Computed values

With BEEF-vdW, on RPBE's structures, we obtain for cubic Au7Sb(1 1 1) (Fm-3m, cubic) an E_ads(H) from BEEF-vdW of 0.26 eV, a BEEF-vdW adsorption energy of OOH of 3.57 eV and a ΔE_H* − ΔE_OOH* (BEEF-vdW) of -3.32 eV.

With BEEF-vdW, on RPBE's structures, we obtain for tetragonal Fe4Si(1 2 1) (I4/m, tetragonal) an E_ads(H) from BEEF-vdW of -0.61 eV, an E_ads(N) from BEEF-vdW of -0.64 eV and an E_ads(H) − E_ads(N) (BEEF-vdW) of 0.02 eV.

With BEEF-vdW, on RPBE's structures, we obtain for tetragonal Ti2VMo2(0 0 1) (I4/mmm, tetragonal) (slab: large) an E_ads(H) from BEEF-vdW of -0.63 eV.

With BEEF-vdW, on RPBE's structures, we obtain for tetragonal W2Si(2 1 1) (I4/mcm, tetragonal) (slab: large) an E_ads(H) from BEEF-vdW of -0.76 eV.

With BEEF-vdW, on RPBE's structures, we obtain for cubic Cu3AsS4(1 1 0) (P-43m, cubic) an E_ads(H) from BEEF-vdW of -0.46 eV, a BEEF-vdW adsorption energy of CO of -0.53 eV and a ΔE_H* − ΔE_CO* (BEEF-vdW) of 0.07 eV.

Calculations on the (0001) surface of Ti3V2Si3 (P63/mcm) with BEEF-vdW, on RPBE's structures yield an E_ads(H) from BEEF-vdW of -1.23 eV, a BEEF-vdW adsorption energy of OH of -2.33 eV and a ΔE_H* − ΔE_OH* (BEEF-vdW) of 1.10 eV.

With BEEF-vdW, on RPBE's structures, we obtain for orthorhombic MoSiB(1 5 0) (Cmcm, orthorhombic) an E_ads(H) from BEEF-vdW of -0.12 eV, a BEEF-vdW adsorption energy of CO of -1.20 eV and a ΔE_H* − ΔE_CO* (BEEF-vdW) of 1.08 eV.

With BEEF-vdW, on RPBE's structures, we obtain for cubic niobium stannide(1 0 0) an E_ads(H) from BEEF-vdW of -0.84 eV, a BEEF-vdW adsorption energy of OH of -1.79 eV and a ΔE_H* − ΔE_OH* (BEEF-vdW) of 0.95 eV.